Within DFT-PBEsol, zinc blende MnN (110) [F-43m, No. 216] (nonmagnetic calculation) is found to have a workfunction of 5.22 eV.
Within DFT-r2SCAN, the (331) surface of Rh2P [Fm-3m] is found to have a workfunction of 4.68 eV.
The (105) surface of Cr2Mn3 [I4/mmm] was studied in r²SCAN+rVV10, where its workfunction equals 4.70 eV.
Within DFT-r2SCAN, Mn3 Nb2 Si1 (10-10) [P6_3/mmc, No. 194] is found to have a workfunction of 4.37 eV.
Within DFT-r2SCAN, the (0001) surface of Zr3Ag2B4 [R-3m] is found to have a workfunction of 3.41 eV.
Within DFT-r2SCAN, the (11-20) surface of Fe7CoRh6 [R-3] is found to have a workfunction of 4.39 eV.
Cr3 O8 Re1 (01-11) [P-3m1, No. 164] was studied in DFT-r2SCAN, where its workfunction equals 5.82 eV.
Within DFT-r2SCAN, O3 Sc1 Zr2 (10-11) [P-62m, No. 189] is found to have a workfunction of 3.15 eV.
The (112) surface of LaTiBi [P4/nmm] was studied in DFT-r2SCAN, where its workfunction equals 2.86 eV.
Co1 Lu1 (100) [I4_1/amd, No. 141] was studied in DFT-r2SCAN, where its workfunction equals 3.36 eV.
Within DFT-r2SCAN, the (10-12) surface of ThHf2Fe9 [P63/mmc] is found to have a workfunction of 3.81 eV.
Fe1 Ga1 Mn1 Ti1 (210) [F-43m, No. 216] was studied in r²SCAN+rVV10, where its workfunction equals 4.07 eV.
The (331) surface of Au2AgPb [Fm-3m] was studied in r²SCAN+rVV10, where its workfunction equals 4.52 eV.
The (100) surface of Ti2Pd2In [P4/mbm] was studied in DFT-r2SCAN, where its workfunction equals 4.42 eV.
Au1 Ca2 O6 Ru1 (110) [Imma, No. 74] was studied in DFT-r2SCAN, where its workfunction equals 4.91 eV.
Within DFT-r2SCAN, L12 Mn3Ir (221) [Pm-3m, No. 221] is found to have a workfunction of 4.22 eV.
C1 Mo4 P2 (130) [Pbam, No. 55] was studied in DFT-r2SCAN, where its workfunction equals 4.49 eV.
Ca1 Ni4 P2 (201) [P4_2/mnm, No. 136] (nonmagnetic calculation) was studied in DFT-r2SCAN, where its workfunction equals 3.92 eV.
The (131) surface of Hf2Si [Fddd] was studied in DFT-r2SCAN, where its workfunction equals 4.27 eV.
Within DFT-r2SCAN, Fe3 Y1 (0001) [R-3m, No. 166] is found to have a workfunction of 2.84 eV.
Sb1 Sr2 (100) [I4/mmm, No. 139] was studied in r²SCAN+rVV10, where its workfunction equals 2.73 eV.
The (111) surface of MgNiPd2 [P4/mmm] was studied in DFT-r2SCAN, where its workfunction equals 4.20 eV.
When As (amorphous) is measured, the work function is 4.66 eV (300 K, photoelectric emission). Within r²SCAN+rVV10, As (0001) [R-3m, No. 166] is found to have a workfunction of 4.33 eV.
Within DFT-r2SCAN, Ge1 Mn3 Zr2 (11-20) [P6_3/mmc, No. 194] is found to have a workfunction of 4.01 eV.
Within DFT-r2SCAN, hexagonal Cr5Si3 (10-11) [P6_3/mcm, No. 193] is found to have a workfunction of 4.27 eV.
Ce1 Ru2 Sm2 (11-2) [C2/c, No. 15] was studied in DFT-r2SCAN, where its workfunction equals 2.54 eV.
Mn3 Pd1 (111) [P-4m2, No. 115] was studied in DFT-r2SCAN, where its workfunction equals 4.41 eV.
Within DFT-r2SCAN, Fe4 Si1 V2 Zn1 (312) [P4/mmm, No. 123] is found to have a workfunction of 4.10 eV.
The (110) surface of Co2ZnSi [Fm-3m] was studied in DFT-r2SCAN, where its workfunction equals 4.96 eV.
The (11-20) surface of WCo3 [P-6m2] was studied in DFT-r2SCAN, where its workfunction equals 4.20 eV.
B1 Mn3 Sn1 (310) [Pm-3m, No. 221] was studied in DFT-r2SCAN, where its workfunction equals 4.18 eV.
Within DFT-r2SCAN, the (100) surface of Bi3Ni3O11 [Pn-3] is found to have a workfunction of 5.55 eV.